DFT results

We ran r²SCAN on a sheet of Hf2TeSeS2 (+0.5% biaxial strain in its plane) and found that its hole mass (harmonic mean over directions) is 0.240 m_e, its energy relative to the unstrained cell is 0.474 meV/atom and its mean in-plane stress, positive in tension is 0.437 N/m.